Calculated properties

antiparallel-stacked HfS$_{2}$ bilayer (interlayer sliding, AbC AcB → AbC BaC), sites lettered from the bottom, anions in capitals by r2SCAN+rVV10 (remark: this method missed its lab check) -> shear domain-wall width w from the Frenkel-Kontorova (FK) model 4.97 nm
(111) slab in vacuum with 3 cation layers cleaved from bulk cubic HfO$_{2}$ (space group P$\bar{4}$3m), bare, held to its symmetry by r2SCAN+rVV10 (remark: not checked against measurements; keeps its phase only while its symmetry is held; the k-mesh can miss a band edge) -> ionization energy (IE) on the side with the higher vacuum energy 7.10 eV, ionization energy of the surface with the lower vacuum level 7.07 eV, electron affinity (E$_{vac}$ − E$_{C}$), higher-E$_{vac}$ face 2.45 eV, electron affinity (EA) on the lower-vacuum-level side 2.43 eV, computed bandgap (counting any surface states) 4.64 eV